Computed values

formula	symmetry	case	functional	remark	result
ordered PbSe0.6Te0.4	C2/m	ε_biax = +1% in the (001) plane, all other strains zero	PBEsol	-	mean nearest-neighbor separation 3.094 Å; minimum first-shell distance around Se 3.042 Å; first-shell Se bond distance (max.) 3.126 Å
Pb2Na3	C2/m	under +4.5% shear between [001] and [010]	LDA	-	mean nearest-neighbor separation 3.220 Å; minimum first-shell distance around Pb 3.198 Å; first-shell Pb bond distance (max.) 3.544 Å
TiHfNi2O6	R3	ε_biax = +1.6% in the (0001) plane, all other strains zero	r2SCAN	-	mean nearest-neighbor separation 1.984 Å; minimum first-shell distance around Ni 2.057 Å; first-shell Ni bond distance (max.) 2.169 Å
K2S	Pnma	on the lattice of Rb2S	PBEsol	-	mean nearest-neighbor separation 3.222 Å; mean first-shell distance ⟨R⟩ for the K site 3.255 Å
Sc2AlBN4	Pm	on the lattice of Ga2AlBN4	PBEsol	-	mean nearest-neighbor separation 1.722 Å; ⟨d⟩ from the Sc site to its 4 NNs 2.033 Å
TaZrS2Te2	-	two-dimensional crystal	PBEsol	-	mean nearest-neighbor separation 2.593 Å; vertical distance between the top and bottom atoms 3.918 Å; a-axis length 3.527 Å; b-axis length 6.261 Å; ⟨d⟩ from the Zr site to its 6 NNs 2.758 Å
AlGa2GdO6	Cm	at the lattice parameters of InGa2AlO6	PBE	-	mean nearest-neighbor separation 1.861 Å; ⟨d⟩ from the Gd site to its 6 NNs 2.248 Å
ordered Hf0.5Ti0.5O2	I41/amd	at the lattice parameters of HfSiO4	PBE	-	mean nearest-neighbor separation 1.797 Å; ⟨d⟩ from the Ti site to its 4 NNs 1.749 Å
hafnium tetrachloride (HfCl4)	P2/c	+2% axial strain along [100] at fixed cross-section	PBE+D3(BJ)	-	mean nearest-neighbor separation 2.378 Å; minimum first-shell distance around Cl 2.309 Å; first-shell Cl bond distance (max.) 2.648 Å
ordered Sn0.1Si0.4Ge0.5	I-4m2	ε_biax = -3.6% in the (001) plane, all other strains zero	PBE	-	mean nearest-neighbor separation 2.398 Å; minimum first-shell distance around Ge 2.373 Å; first-shell Ge bond distance (max.) 2.563 Å
NiRu2Si6	I4/mmm	at the lattice parameters of Co2NiSi6	r2SCAN	-	mean nearest-neighbor separation 2.288 Å; ⟨d⟩ from the Ru site to its 8 NNs 2.334 Å
WSeTe	-	two-dimensional crystal, uniaxial strain of +2% in the sheet plane, transverse to the shortest primitive vector, no Poisson relaxation	PBEsol	-	mean nearest-neighbor separation 2.590 Å; vertical distance between the top and bottom atoms 3.737 Å; minimum first-shell distance around W 2.531 Å; first-shell W bond distance (max.) 2.717 Å
HfZrSnGeO8	I-4	on the lattice of HfZrTiGeO8	PBEsol	-	mean nearest-neighbor separation 1.909 Å; ⟨d⟩ from the Sn site to its 4 NNs 1.968 Å
HfMg2SiO6	R3	at the lattice parameters of Mg2TiSiO6	PBE	-	mean nearest-neighbor separation 1.867 Å; ⟨d⟩ from the Hf site to its 6 NNs 2.080 Å
FeVCl6	-	two-dimensional crystal, at the lattice parameters of VFeBr6	PBEsol	-	mean nearest-neighbor separation 2.347 Å; vertical distance between the top and bottom atoms 2.650 Å; ⟨d⟩ from the Cl site to its 2 NNs 2.374 Å
NiPtCoFe	Pmmm	under +5.4% shear between [001] and [010]	PBEsol	-	mean nearest-neighbor separation 2.509 Å; minimum first-shell distance around Ni 2.509 Å; first-shell Ni bond distance (max.) 2.648 Å
SnCdSTe	R3m	at the lattice parameters of PbSnSTe	PBE	-	mean nearest-neighbor separation 2.841 Å; ⟨d⟩ from the Cd site to its 6 NNs 3.111 Å
ZrCo2Si2	I4/mmm	-2.25% axial strain along [110] at fixed cross-section	PBEsol	-	mean nearest-neighbor separation 2.328 Å; minimum first-shell distance around Co 2.207 Å; first-shell Co bond distance (max.) 2.207 Å
ScBiO2Te	I4mm	on the lattice of ScBiO2Se	PBE	-	mean nearest-neighbor separation 2.370 Å; ⟨d⟩ from the Te site to its 22 NNs 3.535 Å
Cs2MnS2	Ibam	+1.5% uniaxial strain along [001], other dimensions held	PBEsol	-	mean nearest-neighbor separation 2.864 Å; minimum first-shell distance around Cs 3.529 Å; first-shell Cs bond distance (max.) 4.024 Å
VMnB4	Pmmm	+2.4% biaxial strain in the (100) plane, other dimensions held	PBE	-	mean nearest-neighbor separation 1.933 Å; minimum first-shell distance around Mn 2.317 Å; first-shell Mn bond distance (max.) 2.334 Å
LuAlLa2O6	Pm	ε_biax = +1.6% in the (001) plane, all other strains zero	PBE	-	mean nearest-neighbor separation 2.049 Å; minimum first-shell distance around La 2.345 Å; first-shell La bond distance (max.) 2.609 Å
Mg3SeTe2	Imm2	ε_biax = +2.25% in the (010) plane, all other strains zero	r2SCAN	-	mean nearest-neighbor separation 2.692 Å; minimum first-shell distance around Te 2.824 Å; first-shell Te bond distance (max.) 2.830 Å
Fe4MnV	P-6m2	ε_biax = +3% in the (0001) plane, all other strains zero	PBEsol	doubtful	mean nearest-neighbor separation 2.424 Å; minimum first-shell distance around V 2.662 Å; first-shell V bond distance (max.) 2.876 Å